Computed values

At the r2SCAN+rVV10 level, Br2Nb2Se4W (Cm) shows a formation energy of -0.9 eV/atom.
At the HSE06+D3 level, gamma-Cl2Pd shows a magnetic moment of 0.0 μB/atom.
According to GGA-PBEsol, B4NbW2 (Immm) has a logarithmic mean energy of the phonons that couple of 25.8 meV, a London penetration depth without defects of 39 nm, a coherence length without defects of 193 nm, a spread of the superconducting gap over the Fermi surface of 49 % and a product of λ and the phonons' mean square energy of 853 meV².
At the r²SCAN level, Mg4In3N (P-3m1) shows a resistivity at 300 K of 18 μΩ cm.
At the HSE level, BrScTe (Pmmn) shows a calculated least direct gap of 1.36 eV.
At the r²SCAN level, CoTcTi (Ima2) shows a calculated band gap of 0.0 eV.
According to r²SCAN, Sc2NH (R-3m) has a volume of 12 Å³/atom.
According to r2SCAN+rVV10, Cs2I3Br (C2/m) has a formation energy of -1.3 eV/atom.